Calculated properties

Formula  System  Method  Remark  Hf 4f7/2 core-level binding energy (CLBE, from the surface's pre-adsorption vacuum level, aligned to one measured peak) [eV]
F-terminated m-HfO2(-111) (18.3 F nm⁻²)  surface Hf atom (bonded to 3 O and 4 F, and to S of the adsorbate; 2.1 Å below the adsorbate-free surface's top heavy atom) beside intact adsorbed BuSH, coverage 0.76 per nm²  r2SCAN ΔSCF on r2SCAN+rVV10 geometries  its lab check passed, but had no case like this; the surface is metastable, as it has a lower form; its calibration, in a metal, may not carry over; a bond of the surface opens; less sure, as electrons probably drifted into a level that the hole pulls down; less sure for a transition metal in a compound  24.62